DFT results

* tetragonal Al4AuPd(101) surface (P4/mmm), 10.3 Å film: HSE (remark: doubtful: it includes the strain energy of another functional's geometry) surface energy per unit area 1.21 J m-2
* trigonal Pt2La2SbP (P3m1), neutral P-on-Pt antisite (P_Pt) (next to 3 Sb), 24-atom cell: LDA N(E) within ~0.4 eV of EF 0.486 states/eV per atom
* tetragonal Sn3CuBa(100) surface (I4mm), 9.8 Å film: HSE12 (remark: doubtful) N(E) within ~0.2 eV of EF 0.187 states/eV per atom
* cubic perovskite cesium strontium fluoride, S atom occupying a F lattice site (S_F), 1 in 21: HSE doped-site bond distance d_avg, averaged over the 2 nearest neighbours 2.901 angstrom, change in average atomic volume 3.353 %
* Al3Rh2Ti, thin film exposing the (110) face, about 8 Å thick (on the ordered crystal's own axes), with Ru for the outermost Al: GGA-PBEsol (remark: doubtful) magnetic moment 0.12 μ_B/atom
* hexagonal AlBaGe (P-6m2), neutral Ge-on-Al antisite (Ge_Al), 24-atom cell: LDA N(E) within ~0.4 eV of EF 0.509 states/eV per atom
* orthorhombic GaInSb2(010) surface (Pmn2_1), 18.0 Å film: GGA-PBEsol surface energy per unit area 0.47 J m-2
* rhombohedral InKCl3 (R3), Cd atom occupying an In lattice site (Cd_In) (site 1 of 2), 1 in 8: HSE (remark: doubtful: it includes the strain energy of another functional's geometry) substitution energy 1.43 eV
* tetragonal Cu4Ti3 (I4/mmm), Sc atom occupying a Ti lattice site (Sc_Ti) (10-fold site), 1 in 15: BEEF-vdW (remark: doubtful: it includes the strain energy of another functional's geometry) substitution energy -0.33 eV
* rhombohedral Al2Mo2Ti3C3 (R3m), neutral Ti vacancy defect (Vac_Ti) (site 2 of 3), 40-atom cell, from the pure elements: r²SCAN formation energy E_f 5.24 eV
* Sc4SnBiN2 (P-6m2), O substituting for N, 1 in 8: MS-B86bl N(E) within ~0.4 eV of EF 0.452 states/eV per atom
* monoclinic Zr6N5O(010) surface (C2/m), 4.8 Å film: r²SCAN N(E) within ~0.2 eV of EF 0.699 states/eV per atom